DFT results

Formula	Symmetry	System	Method	Remark	Result
Ga4Al2N5P	Cm	-	HSE06	-	calculated largest energy gap near the Fermi level 0.981 eV; calculated highest occupied to lowest unoccupied eigenvalue gap 0.981 eV
PtNi$_2$Ag$_3$O$_6$	C2/m	neutral Ni antisite on the Ag site (site 1 of 2), 36-atom supercell	HSE06	doubtful	total spin moment m$_s$ of the cell 8 μB; largest atomic spin magnetic moment 1.660 μB
LaRhPd$_2$Al$_4$	R-3m	neutral Pd antisite on the Rh site, 32-atom supercell	SG4	-	DOS within ~0.4 eV of E$_F$ 0.500 states/eV per atom
YRhPdIn	F-43m	(110) slab, 9.4 Å thick	LDA	-	work function Φ 3.59 eV
SrTiN2	P4/nmm	(100) surface, 13.5 Å film	HSE12+SOC	-	E$_{vac}$ − E$_{CBM}$ 1.38 eV
Ag$_2$CdSiSSe$_3$	Cm	(010) slab, 4.1 Å thick	HSE06	-	calculated direct band gap 3.057 eV
γ2-Mn$_5$Al$_8$	R3m	Al-site Li (next to 7 Al and 5 Mn), 1/16 substitution	HSE06	-	DOS within ~0.4 eV of E$_F$ 0.382 states/eV per atom; spin polarization P close to the Fermi level -27.95 %; total spin moment m$_s$ of the cell 33.26 μB; largest atomic spin magnetic moment 3.705 μB
Nb$_2$Al	I4/mcm	neutral Al monovacancy, 24-atom supercell	MS-B86bl	-	DOS within ~0.4 eV of E$_F$ 0.814 states/eV per atom
Sr$_2$Ag$_5$Al$_3$	C222	Ag-site Li (site 4 of 4), 1/15 substitution	PET-OMat-S (machine-learned potential)	-	substitution energy E$_{sub}$ 0.07 eV
Al$_2$In$_{13}$Ga$_9$Se$_{24}$	P31m	mid pair	HSE06+D3(BJ)	doubtful: it includes the strain energy of another functional's geometry	E(pair) − E(isolated defects) 0.150 eV
Zn2WCu12	C2/m	-	r2SCAN	-	DOS within ~0.4 eV of E$_F$ 0.383 states/eV per atom; spin polarization P close to the Fermi level -2.24 %; largest atomic spin magnetic moment 0.883 μB; alloy formation enthalpy from the R-3m parent compounds WCu$_4$ and ZnCu$_4$ 92.73 meV/atom
Ba$_2$SbSnP	P2$_1$/m	-	PET-OMAD-S (machine-learned potential)	-	cell volume per atom 36.7 Å3/atom